Simulation summary

missing oxygen atom near the interface of o-HfO2(100) on a-SiO2, 1.8 Å into the orthorhombic HfO2 from interface 1, total charge 0, reaction: the O vacancy + H2 → 2 H on its cations; HSE06 (remark: one path at one site in one model; an end point may not be fully relaxed; the path dips below its end; not checked against measurements); EFS − E(site⁰) − E(H2, gas): -1.01 eV
alpha-quartz silicon dioxide (space group P3221, no. 154), F–Zr defect pair (F_i–Zr_Si), charge 0, spin 1/2, about C1 symmetry, nucleus: Zr with 4 O at 1.91 to 2.16 Å and 1 F at 2.07 Å, part of the defect, 2.16 Å from the atom with the most spin; DD-PBE0 on HSE06 geometries; ∫(ρ↑ − ρ↓) dV over the atom's Voronoi cell: -0.010 electrons
aluminium nitride, Mg–Ca defect pair (Mg_Al–Ca_Al), charge 0, spin 1, about Cs symmetry, nucleus: Al with 4 N at 1.86 to 1.94 Å, 1.94 Å from the atom with the most spin; HSE06 (remark: the ground state is unsure; the isotropic part lacks core polarization); a_iso(²⁷Al): -10.8 MHz; b(²⁷Al) = (A∥ − A_iso)/2: 0.48 MHz
gas-phase protolysis Si(CH3)3(N(CH3)2) + CH3C(O)OH → Si(CH3)2(N(CH3)2)(OC(CH3)(O)) + CH4; PBE0-D3(BJ)//ωB97X-D3(BJ); enthalpy of reaction at 298 K: -111.3 kJ mol⁻¹
near-interface Ge vacancy in SiO2/Si0.5Ge0.5(001) (Si0.5Ge0.5 pseudomorphic to Si), 4.9 angstroms inside the Si0.5Ge0.5 from interface 2, at a site with 2 Ge and 2 Si bonds; TASK (remark: one site in one model; a nearby site is lower; a lower state of another sort isn't counted; the defect moves or rebonds away from this site; not converged with the cell's size; the same calculation in HSE06 missed its lab check); disproportionation energy U_eff for 2 D^q → D^(q+1) + D^(q−1), q = -1: 0.40 eV; disproportionation energy U_eff for 2 D^q → D^(q+1) + D^(q−1), q = -2: 0.82 eV
abstraction In(CH3)3(g) + F(g) → In(CH2)(CH3)2(g) + HF(g); transition-state theory with Eckart tunneling on ωB97M-V//ωB97X-D3(BJ) (remark: in ωB97M-V at 300 °C it's limited by collisions, so only an upper bound; overstated, as the saddle lies below the reactants; the pair may be trapped as a complex); base-10 logarithm of the limiting high-pressure rate constant k∞ in cm³ molecule⁻¹ s⁻¹ at 100 °C: -9.3; base-10 logarithm of the limiting high-pressure rate constant k∞ in cm³ molecule⁻¹ s⁻¹ at 200 °C: -9.2; base-10 logarithm of the limiting high-pressure rate constant k∞ in cm³ molecule⁻¹ s⁻¹ at 300 °C: -9.2; base-10 logarithm of the limiting high-pressure rate constant k∞ in cm³ molecule⁻¹ s⁻¹ at 400 °C: -9.1
bare WC(0001), ending in W, ordered monolayer of the carboxylic acid C11H5F17O2 (R-COOH → RCOO* + ½ H2, R = 1H,1H,2H,2H-perfluorodecyl); rev-vdW-DF2 (remark: not checked against measurements; a small difference, which magnifies errors; at one density or more, a carboxylate has bent over, and binds through its carbon too); reaction energy per additional molecule as coverage goes from 2.28 to 2.73 nm⁻² (negative if favourable): -3.0 eV; reaction energy per additional molecule as coverage goes from 2.73 to 3.42 nm⁻² (negative if favourable): -2.5 eV
a-Al2O3 with 7.2 F/nm², ligand transfer F* + SiBr4 → Br* + SiFBr3, which hands Br to a top Al atom (originally bonded to 2 O and 2 F), A = 1.11 nm² per surface cell; transition-state theory on r2SCAN+rVV10 (remark: this method missed its lab check on barriers; one patch of a glass that a learned potential made; the surface is metastable, as it has a lower form); log10(rate/s⁻¹) per free site, from the gas at 1 Torr and 150 °C: -1.4; log10(rate/s⁻¹) per free site, from the gas at 1 Torr and 250 °C: -1.1; log10(rate/s⁻¹) per free site, from the gas at 1 Torr and 350 °C: -0.8; log10 of the unimolecular rate constant in s⁻¹ at 150 °C, adsorbed state to transition state: 3.4; log10 of the unimolecular rate constant in s⁻¹ at 250 °C, adsorbed state to transition state: 5.1; log10 of the unimolecular rate constant in s⁻¹ at 350 °C, adsorbed state to transition state: 6.2